DFT results

Calculations on AlH2Cl on Ru(0001) with RPBE//rev-vdW-DF2 (remark: the same calculation in rev-vdW-DF2 missed its lab check) yield an adsorbate binding energy (negative = attractive) of -2.94 eV and a ΔE_f (vs. Al(s), HCl(g), H2(g)) of -3.15 eV.
Calculations on the CH2CHCHCH2CHCHCHCH ring adsorbed on Cu(111) with rev-vdW-DF2 (remark: this method missed its lab check) yield an adsorbate binding energy (negative = attractive) of -0.81 eV and an energy of formation from CH4(g) and H2(g) of 8.64 eV.
Calculations on CH3 adsorbed on Al/Rh-terminated RhAl(110) precovered with 7.9 CH3 per nm² (1.01 nm² cell) with rev-vdW-DF2 (remark: this method missed its lab check on clean surfaces) yield an adsorbate binding energy (negative = attractive) of -0.94 eV and a change in adsorbate binding energy from the clean surface (positive = weakened, negative = strengthened) of 0.99 eV.
With vdW-DF2, we obtain for SiCl4 adsorbed on bare Ni(100) (coverage 1.04 per nm², intact) (remark: the same calculation in r2SCAN+rVV10 missed its lab check; at best metastable, as a reacted form is lower in r2SCAN+rVV10) an electronic adsorption energy ΔE_ads, exothermic negative of -0.40 eV.
Calculations on MoO2Br2 on O-precovered Mo(110) (10.7 O/nm²) (1.12 nm² cell) with r2SCAN+rVV10//rev-vdW-DF2 (remark: the same calculation in rev-vdW-DF2 missed its lab check on clean surfaces; the layer rearranges into a higher form than its reference, and a lower one may exist; it may split as it lands; the layer has a lower arrangement that the search missed) yield an adsorbate binding energy (negative = attractive) of -3.47 eV and a change in adsorbate binding energy from the clean surface (positive = weakened, negative = strengthened) of 2.58 eV.
With HSE06-D3//r2SCAN+rVV10, we obtain for 1,2,4-triazole adsorbed on diamond(100)-(2×1), with one H on each dimer atom (coverage 0.99 per nm², intact) (remark: not checked against measurements) an electronic adsorption energy ΔE_ads, exothermic negative of -0.33 eV.
With RPBE-D3//r2SCAN+rVV10, we obtain for H2S on fully dehydroxylated α-quartz SiO2(0001), closed by siloxane bridges (coverage 0.70 per nm², intact) (remark: not checked against measurements) an electronic adsorption energy ΔE_ads, exothermic negative of -0.21 eV.
Calculations on GaMe3 adsorbed on Si(100)-(2×1), with one Cl on each dimer atom (coverage 0.85 per nm², intact) with RPBE-D3//r2SCAN+rVV10 (remark: not checked against measurements; at best metastable, as a reacted form is lower in r2SCAN+rVV10) yield an electronic adsorption energy ΔE_ads, exothermic negative of -0.31 eV.
With r2SCAN+rVV10, we obtain for Zn(acac)2 adsorbed on hydroxylated α-Al2O3(0001), with 15.3 bridging OH per nm² (coverage 0.73 per nm², intact) (remark: not checked against measurements) an electronic adsorption energy ΔE_ads, exothermic negative of -2.01 eV.
With r2SCAN+rVV10//rev-vdW-DF2, we obtain for TiBr3 adsorbed on Al-terminated γ-TiAl(110) (remark: the same calculation in rev-vdW-DF2 missed its lab check; the energy of spin polarization is rev-vdW-DF2's; the slab's lower magnetic state isn't used) an adsorbate binding energy (negative = attractive) of -2.78 eV and a ΔE_f (vs. Ti(s), HBr(g), H2(g)) of -5.92 eV.
Calculations on SiH3(NiPr2) on hydroxyl-covered wurtzite ZnO (10-10) with μ1-OH, bridging OH and H2O densities of 3.0, 3.0 and 3.0 nm⁻², respectively (coverage 0.75 per nm², intact) with ωB97M-V//r2SCAN+rVV10 (remark: not checked against measurements; at best metastable, as a reacted form is lower in r2SCAN+rVV10) yield an electronic adsorption energy ΔE_ads, exothermic negative of -0.69 eV.
Calculations on RuCp2 adsorbed on bare α-MoO3(010) (coverage 0.77 per nm², intact) with RPBE-D3//r2SCAN+rVV10 (remark: not checked against measurements; the gap nearly closes, so it's sensitive to the cell and method) yield an electronic adsorption energy ΔE_ads, exothermic negative of -0.77 eV.